DFT results

Crystal & Case & Functional & Remark & Result \\
\hline
Ge(100)-(2×1) with one OH and one H coadsorbed on each dimer in a non-alternating arrangement along the row & Cl atom (in Cl2HSi; bonded to Si; one of 2 alike) of reacted SiH2Cl2 (split into Cl2H2OSi (with OH from the slab, with no bond to the surface) and H (on Ge)), coverage 0.78 per nm² & r2SCAN ΔSCF on r2SCAN+rVV10 geometries & its lab check passed, but had no case like this; other products may be lower & binding energy E$_{b}$ of the chlorine 2p3/2 level with respect to the vacuum level of the surface without adsorbates (calibrated to one measured line) 204.91 eV \\
F-terminated amorphous HfO$_{2}$ (6.7 F nm⁻²) & Cl atom (bonded to Si, and to Hf of the surface) of intact adsorbed SiMe3Cl, coverage 0.84 per nm² & HSE06 ΔSCF on r2SCAN+rVV10 geometries & its lab check passed, but had no case like this; one small patch, and a learned potential made the glass; the surface is metastable, as it has a lower form & binding energy E$_{b}$ of the chlorine 2p3/2 level with respect to the vacuum level of the surface without adsorbates (calibrated to one measured line) 205.78 eV \\
Ir(111)-(2×2) with 0.25 ML of O in fcc sites & Cl atom (bonded to Mo, and to Ir of the surface; one of 2 alike) of intact adsorbed MoCl5, coverage 0.98 per nm² & r2SCAN ΔSCF on r2SCAN+rVV10 geometries & its lab check passed, but had no case like this; may be in another magnetic state; at best metastable, as a reacted form is lower; a bond of the surface opens & E$_{B}$(Cl 2p3/2) (E$_{F}$ = 0, calibrated to one experimental line) 197.48 eV \\
OH/H$_{2}$O-terminated GaN(0001) (3:1, one adsorbate on each top Ga atom) & Cl atom (bonded to Ga of the surface; accepting an H bond from O) of reacted SiMe3Cl (split into C3H10OSi (with OH from the slab, with no bond to the surface) and Cl (on Ga)), coverage 0.95 per nm² & HSE06 ΔSCF on r2SCAN+rVV10 geometries & its lab check passed, but had no case like this; the slab has an unscreened polarization field; the surface is metastable, as it has a lower form; the slab's own field lowers the top's lines by roughly 0.2 eV against the substrate's; other products may be lower & binding energy E$_{b}$ of the chlorine 2p3/2 level with respect to the vacuum level of the surface without adsorbates (calibrated to one measured line) 203.55 eV \\